DFT results

TPSS run on MgO (magnesium oxide), external pressure of 6 GPa finished: hole eff. mass (directional harmonic avg.) = 0.882 m0
PBE0@PBE run on LaYAl2O6 [I-42m], +3% biaxial strain in the (100) plane finished: theoretical Eg^dir = 5.873 eV
PET-OMAD-S (machine-learned potential) run on CHf₃N₃Zr [Pm], under uniaxial strain of +1.6% in the [100] direction finished: energy relative to the unstrained structure = 3.949 meV atom⁻¹, σ_uniaxial (tensile > 0) = 6.775 GPa
LDA run on BN₂Sb [P6̄m2] finished: average volume per atom = 11.8 Å³/atom
PBE run on HfNF [F-43m] finished: arithmetic mean of the Voigt and Reuss shear moduli = 93.23 GPa, polycrystalline Young's modulus (Hill) = 248.0 GPa, C11 = 478.3 GPa, C12 = 125.5 GPa, C44 = 59.07 GPa
PBEsol run on FeNi₂Ti₂Zr [P2₁/m], ε_biax = +1% in the (001) plane finished: distance from iron to the furthest atom in its first coordination sphere = 3.025 angstrom, strain perpendicular to the (001) plane = -1.083 %
WC run on PbBi2Te4, sheet finished: ionization potential (IP) = 5.42 eV
r2SCAN run on AlN₅Sc₄ [I4/mmm], external pressure of 5 GPa (remark: without LO-TO splitting) finished: ω_max(Γ) = 808 cm⁻¹